DFT results

| Crystal | Space group | Case | Theory | Remark | Atomic volume [Å³/atom] |
|---|---|---|---|---|---|
| CoNiGeSi | P4mm | -1.5% biaxial strain in the (100) plane | DFT-PBEsol | - | 11.8 |
| orthorhombic Ag3Zn3Ge2 (silver zinc germanide) | #25 | - | PET-OMat-S (machine-learned potential) | - | 17.2 |
| trigonal Zn3CdSeTe3 | #156 | pressure: 3 GPa | MACE-MPA-0 (machine-learned potential) | - | 28.3 |
| rhombohedral Cs2SBr3I3 | #160 | - | DFT-PBEsol | - | 36.4 |
| Hg2ZnS3 | I-4m2 | - | PET-OMat-S+D3(BJ) (machine-learned potential) | - | 23.6 |
| HfNbC2 | Fd-3m | - | MACE-MPA-0 (machine-learned potential) | - | 11.9 |
| PdNiSi2 | Pmn21 | -1.5% uniaxial strain along [010] | SevenNet-0 (machine-learned potential) | doubtful: it relaxed to a cell whose proportions differ from the given one's by over 8% | 13.5 |
| cubic RuCoNi2 intermetallic | #216 | - | DFT-PBE | - | 12.0 |
| rhombohedral ScAuNI | #160 | - | DFT (LDA) | - | 18.0 |
| trigonal InAl2Bi3 intermetallic | #156 | - | DFT-PBEsol | - | 33.9 |
| tetragonal MgSnSe2 (magnesium tin selenide) | #123 | - | DFT-PBE | - | 24.8 |
| rhombohedral CdY4As4S | #160 | +1% strain applied along the [0001] axis | PET-OMat-S (machine-learned potential) | - | 32.7 |
| MoW2N3 | P-62c | +2% biaxial strain in the (11-20) plane | PET-MAD-S 1.6 (machine-learned potential) | doubtful | 10.3 |
| YInN2 | P4/mmm | - | DFT-PBE | - | 14.0 |
| cubic K3ScI6 (potassium scandium iodide) | #225 | - | DFT-PBE | - | 48.1 |
| rhombohedral Pb2HfTiO6 (lead hafnium titanium oxide) | #160 | - | DFT-PBE | - | 13.6 |